Simulation summary

## a-In–Ga–Zn–O with cation ratio In:Ga:Zn = 3:2:1, O atom (of a hydroxyl; neighbours Ga at 1.95 Å (which has 4 O), In at 2.20 Å (5 O), In at 2.35 Å (6 O); H at 0.990 Å; 0.99 Å from the defect) at interstitial H (charge +1; as a hydroxyl; nearest metals Ga at 2.4 Å, In at 2.5 Å, In at 2.8 Å, In at 2.9 Å and In at 3.0 Å), 1 eV broadening, energy scale calibrated to ZnO's measured peak
r2SCAN with a full core hole results
remark: such values missed their lab check; a learned potential made the glass
O K-edge absorption onset at a cross section of 0.25 Mb: 533.93 eV
intensity-weighted mean energy of the O K-edge absorption (528–548 eV): 539.56 eV
position of the only O K-edge absorption peak: 537.1 eV

## amorphous InGaZnO4 generated with a cooling rate of 3 K/ps, O atom (neighbours Ga at 1.83 Å (which has 4 O), Zn at 1.88 Å (4 O), Zn at 2.02 Å (4 O)), defect-free, quenched sample 7, 1 eV broadening, energy scale calibrated to ZnO's measured peak
r2SCAN with a full core hole results
remark: such values missed their lab check; a learned potential made the glass
O K-edge absorption onset at a cross section of 0.25 Mb: 532.11 eV
intensity-weighted mean energy of the O K-edge absorption (528–548 eV): 538.65 eV
O K-edge XAS peak position (1st of 3 peaks): 534.4 eV
hν at the 2nd of 3 O K-edge absorption maxima: 536.1 eV
photon energy at the 3rd of 3 O K-edge absorption maxima: 542.2 eV

## amorphous In-Ga-O with In:Ga = 1:5, O atom (neighbours Ga at 1.86 Å (which has 4 O), Ga at 1.87 Å (5 O), Ga at 2.09 Å (5 O)), defect-free, quenched sample 3, 1 eV broadening, energy scale calibrated to ZnO's measured peak
r2SCAN with half a core hole results
remark: such values missed their lab check; a learned potential made the glass
O K-edge absorption onset at a cross section of 0.25 Mb: 532.84 eV
intensity-weighted mean energy of the O K-edge absorption (528–548 eV): 539.22 eV
O K-edge XAS peak position (1st of 2 peaks): 534.8 eV
hν at the 2nd of 2 O K-edge absorption maxima: 539.8 eV

## amorphous In-Zn-O with In:Zn = 1:5, O atom (of a hydroxyl; neighbours Zn at 1.97 Å (which has 5 O), Zn at 2.03 Å (5 O), Zn at 2.10 Å (5 O); H at 0.969 Å; 0.97 Å from the defect) at interstitial H (charge +1; as a hydroxyl; nearest metals Zn at 2.4 Å, Zn at 2.5 Å, Zn at 2.6 Å, Zn at 2.6 Å and Zn at 2.7 Å), 1 eV broadening, energy scale calibrated to ZnO's measured peak
r2SCAN with a full core hole results
remark: such values missed their lab check; a learned potential made the glass; includes a lasting rearrangement of the glass
O K-edge absorption onset at a cross section of 0.25 Mb: 533.43 eV
intensity-weighted mean energy of the O K-edge absorption (528–548 eV): 539.63 eV
O K-edge XAS peak position (1st of 2 peaks): 536.4 eV
hν at the 2nd of 2 O K-edge absorption maxima: 538.6 eV

## amorphous In-Ga-O with In:Ga = 2:1, O atom (neighbours Ga at 1.88 Å (which has 4 O), In at 2.09 Å (5 O), In at 2.13 Å (5 O); 2.59 Å from the defect) at an O vacancy (charge +2; the missing O was bonded to 4 In; nearest metals In at 2.1 Å, In at 2.2 Å, In at 2.4 Å, In at 2.7 Å and In at 3.2 Å), 1 eV broadening, energy scale calibrated to ZnO's measured peak
r2SCAN with a full core hole results
remark: such values missed their lab check; a learned potential made the glass
O K-edge absorption onset at a cross section of 0.25 Mb: 531.25 eV
intensity-weighted mean energy of the O K-edge absorption (528–548 eV): 538.41 eV
O K-edge XAS peak position (1st of 5 peaks): 533.7 eV
hν at the 2nd of 5 O K-edge absorption maxima: 535.7 eV
photon energy at the 3rd of 5 O K-edge absorption maxima: 537.3 eV
X-ray absorption peak energy Ep (O K edge, 4th of 5 peaks): 539.9 eV

## amorphous Ga-Zn-O with Ga:Zn = 1:1, O atom (neighbours Ga at 1.81 Å (which has 5 O), Ga at 1.84 Å (4 O), Zn at 2.06 Å (4 O)), defect-free, quenched sample 3, 1 eV broadening, energy scale calibrated to ZnO's measured peak
r2SCAN with a full core hole results
remark: such values missed their lab check; a learned potential made the glass
O K-edge absorption onset at a cross section of 0.25 Mb: 532.42 eV
intensity-weighted mean energy of the O K-edge absorption (528–548 eV): 538.82 eV
O K-edge XAS peak position (1st of 3 peaks): 534.7 eV
hν at the 2nd of 3 O K-edge absorption maxima: 537.8 eV
photon energy at the 3rd of 3 O K-edge absorption maxima: 546.6 eV

## amorphous In-Ga-Zn oxide (In:Ga:Zn = 2:1:3), O atom (neighbours Zn at 2.06 Å (which has 6 O), In at 2.10 Å (5 O), Zn at 2.11 Å (5 O), In at 2.37 Å (6 O)), defect-free, quenched sample 2, 1 eV broadening, energy scale calibrated to ZnO's measured peak
r2SCAN with half a core hole results
remark: such values missed their lab check; a learned potential made the glass
O K-edge absorption onset at a cross section of 0.25 Mb: 530.88 eV
intensity-weighted mean energy of the O K-edge absorption (528–548 eV): 538.30 eV
O K-edge XAS peak position (1st of 2 peaks): 536.8 eV
hν at the 2nd of 2 O K-edge absorption maxima: 540.2 eV

## amorphous In-Ga-Zn oxide (In:Ga:Zn = 1:2:1), O atom (neighbours Ga at 1.85 Å (which has 4 O), Zn at 1.88 Å (4 O), In at 2.09 Å (5 O)), defect-free, quenched sample 8, rearranged to a lower form, 1 eV broadening, energy scale calibrated to ZnO's measured peak
r2SCAN with half a core hole results
remark: such values missed their lab check; a learned potential made the glass
O K-edge absorption onset at a cross section of 0.25 Mb: 532.07 eV
intensity-weighted mean energy of the O K-edge absorption (528–548 eV): 538.83 eV
O K-edge XAS peak position (1st of 4 peaks): 534.4 eV
hν at the 2nd of 4 O K-edge absorption maxima: 536.3 eV
photon energy at the 3rd of 4 O K-edge absorption maxima: 537.8 eV
X-ray absorption peak energy Ep (O K edge, 4th of 4 peaks): 544.9 eV

## amorphous Ga-Zn-O with Ga:Zn = 1:5, O atom (neighbours Ga at 1.95 Å (which has 4 O), Zn at 1.95 Å (4 O), Zn at 1.96 Å (4 O), Zn at 2.02 Å (4 O)), defect-free, quenched sample 3, 1 eV broadening, energy scale calibrated to ZnO's measured peak
r2SCAN with half a core hole results
remark: such values missed their lab check; a learned potential made the glass
O K-edge absorption onset at a cross section of 0.25 Mb: 532.44 eV
intensity-weighted mean energy of the O K-edge absorption (528–548 eV): 539.12 eV
O K-edge XAS peak position (1st of 2 peaks): 535.4 eV
hν at the 2nd of 2 O K-edge absorption maxima: 538.1 eV

## amorphous In-Zn-O with In:Zn = 5:1, O atom (neighbours Zn at 2.03 Å (which has 4 O), In at 2.15 Å (5 O), In at 2.28 Å (5 O), In at 2.32 Å (5 O); 2.6 Å from the defect) at an O vacancy (charge +2; the missing O was bonded to 4 In and 1 Zn; nearest metals Zn at 2.2 Å, In at 2.5 Å, In at 2.6 Å, In at 2.7 Å and In at 2.8 Å), 1 eV broadening, energy scale calibrated to ZnO's measured peak
r2SCAN with half a core hole results
remark: such values missed their lab check; a learned potential made the glass
O K-edge absorption onset at a cross section of 0.25 Mb: 531.15 eV
intensity-weighted mean energy of the O K-edge absorption (528–548 eV): 538.08 eV
O K-edge XAS peak position (1st of 3 peaks): 533.9 eV
hν at the 2nd of 3 O K-edge absorption maxima: 536.6 eV
photon energy at the 3rd of 3 O K-edge absorption maxima: 543.3 eV

## a-In–Ga–Zn–O with cation ratio In:Ga:Zn = 2:3:1, O atom (of a hydroxyl; neighbours In at 2.15 Å (which has 6 O), In at 2.24 Å (6 O), In at 2.39 Å (5 O); H at 0.981 Å; 0.98 Å from the defect) at interstitial H (charge +1; as a hydroxyl; nearest metals Ga at 2.6 Å, In at 2.6 Å, Ga at 2.7 Å, In at 2.8 Å and In at 3.0 Å), 1 eV broadening, energy scale calibrated to ZnO's measured peak
r2SCAN with a full core hole results
remark: such values missed their lab check; a learned potential made the glass
O K-edge absorption onset at a cross section of 0.25 Mb: 533.39 eV
intensity-weighted mean energy of the O K-edge absorption (528–548 eV): 539.30 eV
O K-edge XAS peak position (1st of 2 peaks): 538.2 eV
hν at the 2nd of 2 O K-edge absorption maxima: 543.6 eV

## amorphous In-Ga-O with In:Ga = 3:1, O atom (neighbours Ga at 1.91 Å (which has 5 O), In at 2.07 Å (5 O), In at 2.17 Å (5 O); 2.17 Å from the defect) at an O vacancy (charge 0; the missing O was bonded to 3 In and 1 Ga; nearest metals In at 1.8 Å, In at 2.0 Å, Ga at 2.1 Å, In at 2.7 Å and Ga at 3.7 Å), 1 eV broadening, energy scale calibrated to ZnO's measured peak
r2SCAN with half a core hole results
remark: such values missed their lab check; a learned potential made the glass; it may ionize in a larger cell
O K-edge absorption onset at a cross section of 0.25 Mb: 530.89 eV
intensity-weighted mean energy of the O K-edge absorption (528–548 eV): 538.32 eV
O K-edge XAS peak position (1st of 2 peaks): 533.3 eV
hν at the 2nd of 2 O K-edge absorption maxima: 540.8 eV